First-principles data

amorphous HfO2 surface with an OH density of 6.7 nm⁻², reaction Hf(NEtMe)4 → HfC12H32N4(H)* (in which the surface's O-H bond parts, with what it took from the surface in brackets; Hf(NEtMe)4 = tetrakis(ethylmethylamido)hafnium) at a full inhibitor layer of butanethiol (bound by BuSH + OH* → C4H9S* + H2O; 3.3 per nm²), 1.19 nm² cell, gas at 10 Pa / transition-state theory on ωB97M-V//r²SCAN+rVV10 (remark: not checked against measurements; from a constrained structure, not a true saddle; one patch of a glass that a learned potential made; the product can fall back, so it assumes a further step that takes 1 s; the top may be a constrained point on the way into the layer; with estimated vibrations) / log₁₀ of the net reaction rate per surface site (s⁻¹) at 250 °C, side reactions ignored -1.8 / log₁₀ of the net reaction rate per surface site (s⁻¹) at 350 °C, side reactions ignored -4.4
clean Ru(0001) surface, reaction Ru(tmm)(CO)3 → C7H5O3Ru* + H* (by C-H scission; Ru(tmm)(CO)3 = tricarbonyl(trimethylenemethane)ruthenium) at a full inhibitor layer of 1,3-diisopropylimidazol-2-ylidene (bound by IiPr → C9H15N2* + ½ H2; 1.9 per nm²), 1.57 nm² cell, gas at 10 Pa / transition-state theory on optB88-vdW//r²SCAN+rVV10 (remark: not checked against measurements; assumes that the H is carried off; the inhibitors move aside, over an unknown barrier; with estimated vibrations) / log₁₀ of the net reaction rate per surface site (s⁻¹) at 150 °C, side reactions ignored -10.1 / log₁₀ of the net reaction rate per surface site (s⁻¹) at 250 °C, side reactions ignored -8.4 / log₁₀ of the net reaction rate per surface site (s⁻¹) at 350 °C, side reactions ignored -7.2
clean W(110) surface, reaction Hf(MeCp)2Me2 → C14H19Hf* + H* (by C-H scission; Hf(MeCp)2Me2 = dimethylbis(methylcyclopentadienyl)hafnium) at a full inhibitor layer of acetic acid (bound by AcOH → C2H3O2* + ½ H2; 7.4 per nm²), less one molecule per cell,, 1.48 nm² cell, gas at 10 Pa / transition-state theory on r²SCAN+rVV10 (remark: not checked against measurements; a product has no bond to the surface, and might desorb; assumes that the H is carried off; its electronic state is in doubt; with estimated vibrations) / log₁₀ of the net reaction rate per surface site (s⁻¹) at 150 °C, side reactions ignored -25.4 / log₁₀ of the net reaction rate per surface site (s⁻¹) at 250 °C, side reactions ignored -21.2 / log₁₀ of the net reaction rate per surface site (s⁻¹) at 350 °C, side reactions ignored -18.3
clean (100)-oriented TiN surface, reaction [I]* + Ru(EtCp)2 → EtCp* + [I]Ru(EtCp)* (Ru(EtCp)2 = bis(ethylcyclopentadienyl)ruthenium) at a full inhibitor layer of iodoethane (bound by EtI → C2H5* + I*; 1.7 per nm²), less one molecule per cell,, 1.78 nm² cell, gas at 10 Pa / transition-state theory on r²SCAN+rVV10 (remark: not checked against measurements; the product can fall back, so it assumes a further step that takes 1 s; with estimated vibrations) / log₁₀ of the net reaction rate per surface site (s⁻¹) at 150 °C, side reactions ignored -12.9 / log₁₀ of the net reaction rate per surface site (s⁻¹) at 250 °C, side reactions ignored -10.9 / log₁₀ of the net reaction rate per surface site (s⁻¹) at 350 °C, side reactions ignored -11.2
dried amorphous SiO2, with strained, exposed Si and 1.4 free OH per nm², reaction Ru(EtCp)2 → RuC14H17* + H* (Ru(EtCp)2 = bis(ethylcyclopentadienyl)ruthenium) at a full inhibitor layer of (dimethylamino)trimethylsilane (bound by SiMe3(NMe2) → SiC3H9* + C2H6N*; 0.7 per nm²), 1.45 nm² cell, gas at 10 Pa / transition-state theory on ωB97M-V//r²SCAN+rVV10 (remark: not checked against measurements; an unconfirmed saddle; one patch of a glass that a learned potential made; the product can fall back, so it assumes a further step that takes 1 s; the slab has a lower form; with estimated vibrations) / log₁₀ of the net reaction rate per surface site (s⁻¹) at 150 °C, side reactions ignored -17.2 / log₁₀ of the net reaction rate per surface site (s⁻¹) at 250 °C, side reactions ignored -14.8 / log₁₀ of the net reaction rate per surface site (s⁻¹) at 350 °C, side reactions ignored -14.6
bare Cu(111), reaction [C5H7O2]* + HfCp(OMe)3 → OMe* + [C5H7O2]Hf(C5H5)(OMe)2* (HfCp(OMe)3 = (cyclopentadienyl)trimethoxohafnium) at a full inhibitor layer of acetylacetone (enol) (bound by Hacac → C5H7O2* + ½ H2; 2.7 per nm²), 1.48 nm² cell, gas at 10 Pa / transition-state theory on r²SCAN+rVV10 (remark: not checked against measurements; a higher saddle may lie on the way; a product has no bond to the surface, and might desorb; an unconfirmed saddle; the product can fall back, so it assumes a further step that takes 1 s; with estimated vibrations) / log₁₀ of the net reaction rate per surface site (s⁻¹) at 150 °C, side reactions ignored -7.8 / log₁₀ of the net reaction rate per surface site (s⁻¹) at 250 °C, side reactions ignored -8.2 / log₁₀ of the net reaction rate per surface site (s⁻¹) at 350 °C, side reactions ignored -9.5
amorphous Al2O3 surface with an OH density of 7.2 nm⁻², reaction O-H* + ZnEt2 → O-ZnEt* + C2H6 (ZnEt2 = diethylzinc) at a full inhibitor layer of (dimethylamino)trimethylsilane (bound by SiMe3(NMe2) + H* → SiC3H9* + C2H7N; 2.7 per nm²), less one molecule per cell,, 1.11 nm² cell, gas at 10 Pa / transition-state theory on r²SCAN+rVV10 (remark: not checked against measurements; one patch of a glass that a learned potential made; the slab has a lower form; with estimated vibrations) / log₁₀ of the net reaction rate per surface site (s⁻¹) at 150 °C, side reactions ignored 4.4 / log₁₀ of the net reaction rate per surface site (s⁻¹) at 250 °C, side reactions ignored 4.3 / log₁₀ of the net reaction rate per surface site (s⁻¹) at 350 °C, side reactions ignored 4.2
model native oxide of Mo: a-MoO3, 4.1 OH nm⁻², reaction [C2H5O]* + HfCl4 → Cl* + [C2H5O]HfCl3 at a full inhibitor layer of ethanol (bound by EtOH + OH* → C2H5O* + H2O; 3.4 per nm²), 1.46 nm² cell, gas at 10 Pa / transition-state theory on optB88-vdW//r²SCAN+rVV10 (remark: not checked against measurements; from a constrained structure, not a true saddle; one patch of a glass that a learned potential made; with estimated vibrations) / log₁₀ of the net reaction rate per surface site (s⁻¹) at 150 °C, side reactions ignored -2.0 / log₁₀ of the net reaction rate per surface site (s⁻¹) at 250 °C, side reactions ignored 2.0 / log₁₀ of the net reaction rate per surface site (s⁻¹) at 350 °C, side reactions ignored 3.7
clean Ir(111) surface, reaction C4H9S* → C4H9* + S* at a full inhibitor layer of butanethiol (bound by BuSH → C4H9S* + ½ H2; 5.7 per nm²), 1.59 nm² cell / transition-state theory on optB88-vdW//r²SCAN+rVV10 (remark: r2SCAN+rVV10 missed its lab check on layers' densities and losses; the loss may only thin the layer; the product can fall back, so it assumes a further step that takes 1 s; the products may lie far above their lowest places; with estimated vibrations) / log₁₀ of the net reaction rate per surface site (s⁻¹) at 150 °C, side reactions ignored -0.7 / log₁₀ of the net reaction rate per surface site (s⁻¹) at 250 °C, side reactions ignored -0.6 / log₁₀ of the net reaction rate per surface site (s⁻¹) at 350 °C, side reactions ignored -0.6 / log₁₀ of the net reaction rate per surface site (s⁻¹) at 450 °C, side reactions ignored -0.6